DFT results

1. intermetallic YMgPt2 (#225), (110) face: r²SCAN E_vac − E_F 3.5 eV
2. sudburyite (PdSb) (#194), (10-10) face: r²SCAN E_vac − E_F 4.7 eV
3. lanthanum antimonide (La3Sb) (#221), (110) face: r²SCAN E_vac − E_F 2.7 eV
4. YZrRh2 (Fm-3m), (211) surface: r²SCAN E_vac − E_F 3.3 eV
5. Heusler YAu2In (#225), (111) face: r²SCAN E_vac − E_F 4.3 eV
6. L21 ScNi2Sn, (110) face, no spin: r²SCAN E_vac − E_F 3.9 eV
7. ThTc2 (P63/mmc), (0001) surface: r²SCAN E_vac − E_F 2.6 eV
8. CsCl-type LaZn (Pm-3m), (210) surface: r²SCAN E_vac − E_F 3.0 eV